Simulation summary

Th$_{2}$AsON in P3m1, #156; hybrid DFT (HSE06); theoretical E$_{g}$^dir: 1.70 eV; theoretical E$_{g}$^SOC: 1.35 eV; theoretical density: 9.59 g/cm^3; energy above the lowest-energy combination of other phases: -14 meV/atom
Cs$_{3}$CuCl$_{5}$ in P$\bar{1}$, #2; r2SCAN+rVV10; theoretical E$_{g}$^dir: 0.83 eV
LaSeS in P2$_{1}$/c, #14; DFT (r2SCAN); theoretical E$_{g}$^dir: 1.21 eV
Sr$_{2}$HfZrO$_{6}$ in I4/m, #87; hybrid DFT (HSE06); theoretical E$_{g}$^dir: 5.51 eV
YAlCO in P6$_{3}$mc, #186; hybrid DFT (HSE06); theoretical E$_{g}$^dir: 3.12 eV
RbPF$_{6}$ (rubidium hexafluorophosphate) in R$\bar{3}$, #148; DFT-PBE; theoretical E$_{g}$^dir: 7.21 eV
SrPdCl$_{6}$ in C2/c, #15; r2SCAN+rVV10; theoretical E$_{g}$^dir: 1.53 eV
Rb3TaTe4 in I-43m; hybrid DFT (HSE06); theoretical E$_{g}$^dir: 2.02 eV
AgPb$_{2}$ReO$_{6}$ in P$\bar{1}$, #2; hybrid DFT (HSE06); theoretical E$_{g}$^dir: 3.23 eV
Rb$_{2}$Mg$_{3}$SiAs$_{4}$ in C222, #21; hybrid DFT (HSE06); theoretical E$_{g}$^dir: 1.92 eV
Tl$_{2}$Hg$_{2}$CdTe$_{4}$ in C2/c, #15; r2SCAN+rVV10; theoretical E$_{g}$^dir: 1.25 eV
RbMoRe2As3 in Pm; hybrid DFT (HSE06); theoretical E$_{g}$^dir: 0.72 eV